Simulation summary

Calculations on a (11-20)-oriented surface of rhombohedral ordered Cd0.2Hg0.4Zn0.4S (space group R3m, #160) (t_film = 8.0 Å) with PBEsol yield a CBM depth below vacuum of 4.48 eV.